Q: What does HSEsol give for spinel CdAl2S4 (space group Fd-3m)?
A: The theoretical least direct gap is 3.47 eV, the theoretical band gap with spin-orbit coupling is 3.41 eV and the density is 3.68 g/cm³.
In the lab, it shows a density of 3.65 g/cm³ (spinel, phase made at high pressure). In the lab, CdAl2S4 (tetragonal, I-4) shows a band gap of 4.2 eV (approximate).

Q: What does r²SCAN give for Sc2O3 (010) (space group Pna21)?
A: The surface energy is 1.6 J/m2.